| Formula | Space group | Functional | Result |
|---|---|---|---|
| Ti2ReZn | P4/mmm, tetragonal | r2SCAN | DOS at the Fermi level 0.62 per eV per atom |
| C16H26FeSe2Si2 | P-1, triclinic | r2SCAN+rVV10 shifted to the HSE06 gap | photon energy hν at the 1 per micron onset of direct absorption 5.59 eV; calculated absorption threshold measured from the band-gap energy 0.68 eV; photon energy hν at the 10 per micron onset of direct absorption 6.24 eV; α_dir(589 nm) 0.00 per μm; maximum theoretical PV efficiency for a 0.5-micrometer-thick absorber (direct absorption only) 0.0 % |